1. Si(001)-(2×1):Cl with a single Ge atom directly beneath the reaction site, reaction GeH4(g) + Cl* → H* + GeH3Cl(g) (exchange with a surface group; the two bonds swap partners) at a surface Si atom, 2.36 nm² cell: rev-vdW-DF2//r²SCAN+rVV10 (remark: not checked against measurements) adsorption energy before reaction (negative if bound) -0.11 eV, reaction energy (from the separated reactants to the separated products) 0.25 eV, reaction energy (from the separated reactants to the adsorbed products, before desorption) 0.28 eV, desorption energy of the gaseous product -0.03 eV
2. otherwise hydrogen-terminated silicon (001)-(2×1) with one carbon atom in the nearest equivalent top site not bonded to the reaction site, reaction Ge2H6(g) → GeH3* + GeH3* (dissociative adsorption) at the two atoms of one dimer (bare Si and bare Si), 2.36 nm² cell: rev-vdW-DF2//r²SCAN+rVV10 (remark: not checked against measurements) adsorption energy before reaction (negative if bound) -0.45 eV, reaction energy (from the separated reactants to the product, at the best site found) -2.46 eV
3. Si(100) (2×1) surface with two H per dimer, one on each dimer atom, reaction Si-H* + SiHCl3 → Si-SiHCl2* + HCl (ligand exchange on a hydrogen-ended surface), 1.18 nm² cell: RPBE//r²SCAN+rVV10 (remark: not checked against measurements) adsorption energy before reaction (negative if bound) 0.24 eV, reaction energy (from the separated reactants to the separated products) 0.93 eV, reaction energy (from the separated reactants to the adsorbed products, before desorption) 1.30 eV, desorption energy of the gaseous product -0.37 eV
4. α-cristobalite SiO2(101) with 4.9 NH2 per nm², reaction N-H* + AlCl3 → N-AlCl2* + HCl (first ligand exchange), 1.63 nm² cell: RPBE//r²SCAN+rVV10 (remark: not checked against measurements; the surface is metastable, as it has a lower form) adsorption energy before reaction (negative if bound) -1.45 eV, reaction energy (from the separated reactants to the separated products) -0.20 eV, reaction energy (from the separated reactants to the separated products, at the best site found) -0.26 eV, reaction energy (from the separated reactants to the adsorbed products, before desorption) -0.28 eV, desorption energy of the gaseous product 0.08 eV
5. biaxially strained (+1.5%) clean Ge(001)-(2×1), reaction PH3(g) → PH2* + H* (dissociative adsorption) at the two atoms of one dimer (bare Ge and bare Ge), 2.64 nm² cell: r²SCAN+rVV10 (remark: not checked against measurements) adsorption energy before reaction (negative if bound) -1.04 eV, reaction energy (from the separated reactants to the product) -1.58 eV
6. NH2/NH-terminated β-Si3N4(0001) (6.0 and 6.0 nm⁻², respectively), etch step (*N)2SiF2 + H(g) → (*N)SiF2• + *NH (H• breaking the Si-N back bond, from the N side; once the site has reacted with 1 HF; the site also has a dative bond to *NH2), 1.50 nm² cell: HSE06-D3(BJ)//r²SCAN+rVV10 (remark: not checked against measurements) adsorption energy before reaction (negative if bound) 0.07 eV, reaction energy (from the separated reactants to the product, at the best site found) -0.33 eV
7. clean GaAs(001)-β2(2×4), reaction AsH3(g) → AsH2* + H* (dissociative adsorption; AsH2 goes to the Ga atom and H to the As atom) at a threefold atom at the trench's edge and the dimer atom that it bears (bare Ga and bare As), 2.55 nm² cell: ωB97M-V//r²SCAN+rVV10 (remark: not checked against measurements) adsorption energy before reaction (negative if bound) -0.69 eV, reaction energy (from the separated reactants to the product) -1.04 eV
8. bare Ru(0001), reaction MoF6 → MoF5* + F* (dissociative adsorption), 1.01 nm² cell: RPBE//r²SCAN+rVV10 (remark: not checked against measurements) adsorption energy before reaction (negative if bound) 0.22 eV, reaction energy (from the separated reactants to the product) -0.24 eV, reaction energy (from the separated reactants to the product, at the best site found) -0.46 eV
9. bare monoclinic HfO2(-111), reaction SiMe3Cl → SiMe3* + Cl* (dissociative adsorption), 1.31 nm² cell: RPBE//r²SCAN+rVV10 (remark: not checked against measurements) adsorption energy before reaction (negative if bound) 0.21 eV, reaction energy (from the separated reactants to the product) -0.59 eV
10. hydrogen-covered Si(001)-(2×1) surface, apart from the reaction site, with one arsenic atom directly underneath that site, reaction SiHCl3(g) → SiHCl2* + Cl* (dissociative adsorption) at the two atoms of one dimer (bare Si and bare Si), 2.36 nm² cell: r²SCAN+rVV10 (remark: not checked against measurements) adsorption energy before reaction (negative if bound) -0.38 eV, reaction energy (from the separated reactants to the product) -1.58 eV
11. hydroxylated α-Al2O3(0001) with 15.3 bridging OH/nm², reaction O-SiMe3* + NH3 → O-H* + SiMe3(NH2) (inhibitor's displacement; following O-H* + SiMe3(NMe2) → O-SiMe3* + HNMe2; the grafted Si is bonded to one O of the surface), 1.37 nm² cell: ωB97M-V//r²SCAN+rVV10 (remark: not checked against measurements) adsorption energy before reaction (negative if bound) -0.48 eV, reaction energy (from the separated reactants to the separated products) 0.69 eV, reaction energy (from the separated reactants to the adsorbed products, before desorption) -0.04 eV, desorption energy of the gaseous product 0.73 eV
12. H-covered GaP(001)-2×2, reaction SiH4(g) + H* → SiH3* + H2(g) (exchange with a surface group; the molecule's H atom bonds to the surface group's H atom, and the rest of the molecule stays on the surface) at a surface P atom, one H on each dimer, 1.18 nm² cell: rev-vdW-DF2//r²SCAN+rVV10 (remark: not checked against measurements) adsorption energy before reaction (negative if bound) -0.24 eV, reaction energy (from the separated reactants to the separated products) 0.29 eV, reaction energy (from the separated reactants to the adsorbed products, before desorption) 0.25 eV, desorption energy of the gaseous product 0.04 eV